DFT results

HSE06 on r2SCAN geometries predicts that an O atom (bonded to 1 In, 1 Ga and 1 Zn; 3.11 Å from the defect) at interstitial H (charge -1; as H on metal; nearest metals In at 1.8 Å, In at 1.9 Å, Ga at 3.1 Å, Ga at 3.2 Å and Zn at 3.4 Å) in amorphous form of InGaZnO₄ (remark: such values missed their lab check; a learned potential made the glass; usually not the lowest form at this charge; includes a lasting rearrangement of the glass) has an electric quadrupole coupling constant C_Q of the O-17 nucleus of 5.23 MHz.